Computed values

K2NaNpBr6 (P21/c) / r²SCAN+rVV10 shifted to the HSE06 gap / n(589 nm) at 14° from the a axis 1.72 / RI at 589 nm (47° from the c axis) 1.73 / RI at 589 nm (along b) 1.74
NaBe2In3F8 (P-3m1) / r²SCAN shifted to the HSE06 gap / refractive index for 589 nm light polarised normal to the c axis 1.89 / refractive index for 589 nm light polarised parallel to the c-axis 1.86
KBaUS4 (I4mm) / r²SCAN+rVV10 shifted to the HSE06 gap / refractive index for 589 nm light polarised normal to the c axis 2.55 / refractive index for 589 nm light polarised parallel to the c-axis 2.57
NaAtO3 (Pnma) / r²SCAN shifted to the HSE06 gap / n (E ∥ a, λ = 589 nm) 2.03 / RI at 589 nm (along b) 2.23 / refractive index for 589 nm light polarised parallel to the c-axis 2.17
Cs2LiInSb2 (Ibam) / r²SCAN+rVV10 shifted to the HSE06 gap / n (E ∥ a, λ = 589 nm) 3.54 / RI at 589 nm (along b) 3.26 / refractive index for 589 nm light polarised parallel to the c-axis 3.68
NpNF (Pmmn) / r²SCAN shifted to the HSE06 gap / n (E ∥ a, λ = 589 nm) 3.52 / RI at 589 nm (along b) 3.53 / refractive index for 589 nm light polarised parallel to the c-axis 2.74
Sr3Mg2Cu2As4 (P-3m1) / r²SCAN shifted to the HSE06 gap / refractive index for 589 nm light polarised normal to the c axis 3.60 / refractive index for 589 nm light polarised parallel to the c-axis 3.30
RbCuMnS2 (I-4m2) / r²SCAN shifted to the HSE06 gap / refractive index for 589 nm light polarised normal to the c axis 2.51 / refractive index for 589 nm light polarised parallel to the c-axis 2.25
Sr3Fe2O5Cl2 (I4/mmm) / r²SCAN+U shifted to the HSE06 gap / refractive index for 589 nm light polarised normal to the c axis 2.06 / refractive index for 589 nm light polarised parallel to the c-axis 2.00
NaCeVF6 (P-31c) / r²SCAN+U shifted to the HSE06 gap / refractive index for 589 nm light polarised normal to the c axis 1.55 / refractive index for 589 nm light polarised parallel to the c-axis 1.47
Cs3YU2Te6 (C2/m) / r²SCAN+rVV10 shifted to the HSE06 gap / RI at 589 nm (along b) 2.22 / n (E ∥ a, λ = 589 nm) 2.23 / refractive index at 589 nm normal to the ab plane 2.36
ThPoO (P4/nmm) / r²SCAN+rVV10 shifted to the HSE06 gap / refractive index for 589 nm light polarised normal to the c axis 3.60 / refractive index for 589 nm light polarised parallel to the c-axis 3.19
K2S2 (P-62m) / r²SCAN+rVV10 shifted to the HSE06 gap / refractive index for 589 nm light polarised normal to the c axis 1.74 / refractive index for 589 nm light polarised parallel to the c-axis 2.03
Cu2MnSiS4 (I-42m) / r²SCAN shifted to the HSE06 gap / refractive index for 589 nm light polarised normal to the c axis 2.63 / refractive index for 589 nm light polarised parallel to the c-axis 2.66
Na6ZnSi2 (C2/m) / r²SCAN shifted to the HSE06 gap / RI at 589 nm (42° from the c axis) 3.17 / n(589 nm) at 32° from the a axis 2.99 / RI at 589 nm (along b) 3.24
YAsO3 (R3m) / r²SCAN shifted to the HSE06 gap / refractive index for 589 nm light polarised normal to the c axis 1.86 / refractive index for 589 nm light polarised parallel to the c-axis 1.79
MnSeO4 (manganese selenate) (Pmn21) / r²SCAN+U shifted to the HSE06 gap / n (E ∥ a, λ = 589 nm) 1.81 / RI at 589 nm (along b) 1.87 / refractive index for 589 nm light polarised parallel to the c-axis 1.87
C30H14F10 (P-1) / r²SCAN+rVV10 shifted to the HSE06 gap / refractive index at 589 nm in a direction 31° from the b axis 1.53 / n(589 nm) at 34° from the a axis 2.00 / RI at 589 nm (33° from the c axis) 6.10
Rb2PdMoS4 (Fddd) / r²SCAN+rVV10 shifted to the HSE06 gap / n (E ∥ a, λ = 589 nm) 3.56 / RI at 589 nm (along b) 2.40 / refractive index for 589 nm light polarised parallel to the c-axis 2.80
TlPrMo2O8 (P4/nnc) / r²SCAN shifted to the HSE06 gap / refractive index for 589 nm light polarised normal to the c axis 2.13 / refractive index for 589 nm light polarised parallel to the c-axis 2.17
Cu2FeIrO4 (P-3m1) / r²SCAN+U shifted to the HSE06 gap / refractive index for 589 nm light polarised normal to the c axis 2.94 / refractive index for 589 nm light polarised parallel to the c-axis 2.73
ScOF (scandium oxyfluoride) (Fddd) / r²SCAN shifted to the HSE06 gap / n (E ∥ a, λ = 589 nm) 1.79 / RI at 589 nm (along b) 1.84 / refractive index for 589 nm light polarised parallel to the c-axis 1.85
TiV2Se4 (Fdd2) / r²SCAN shifted to the HSE06 gap / n (E ∥ a, λ = 589 nm) 3.79 / RI at 589 nm (along b) 3.34 / refractive index for 589 nm light polarised parallel to the c-axis 3.22
SiAsH (Pm) / r²SCAN+rVV10 shifted to the HSE06 gap / refractive index (589 nm, nearly ⊥ bc plane) 2.62 / RI at 589 nm (along b) 3.05 / RI at 589 nm (3° from the c axis) 3.07
PtSnSe4 (C2/m) / r²SCAN+rVV10 shifted to the HSE06 gap / RI at 589 nm (31° from the c axis) 4.66 / RI at 589 nm (along b) 4.67 / n(589 nm) at 42° from the a axis 4.94
CH5N5O6PbS (P-1) / r²SCAN+rVV10 shifted to the HSE06 gap / refractive index at 589 nm in a direction 26° from the b axis 1.76 / RI at 589 nm (34° from the c axis) 1.91 / n(589 nm) at 38° from the a axis 1.93
MoS2Br12 (C2/m) / r²SCAN+U+rVV10 shifted to the HSE06 gap / n(589 nm) at 21° from the a axis 2.55 / RI at 589 nm (along b) 2.77 / RI at 589 nm (17° from the c axis) 3.17
NiCo2O6 (Cmce) / r²SCAN+U+rVV10 shifted to the HSE06 gap / n (E ∥ a, λ = 589 nm) 3.61 / RI at 589 nm (along b) 3.54 / refractive index for 589 nm light polarised parallel to the c-axis 2.69
LiCoBO3 (P-1) / r²SCAN+U shifted to the HSE06 gap / RI at 589 nm (12° from the c axis) 1.70 / refractive index at 589 nm in a direction 26° from the b axis 1.76 / n(589 nm) at 22° from the a axis 1.77
TlMgCrF6 (Ima2) / r²SCAN+U shifted to the HSE06 gap / n (E ∥ a, λ = 589 nm) 1.58 / RI at 589 nm (along b) 1.57 / refractive index for 589 nm light polarised parallel to the c-axis 1.58
KBa2IO6 (R-3) / r²SCAN shifted to the HSE06 gap / refractive index for 589 nm light polarised normal to the c axis 1.84 / refractive index for 589 nm light polarised parallel to the c-axis 1.83
PuO2Cl2 (Pnma) / r²SCAN shifted to the HSE06 gap / n (E ∥ a, λ = 589 nm) 2.10 / RI at 589 nm (along b) 2.53 / refractive index for 589 nm light polarised parallel to the c-axis 2.14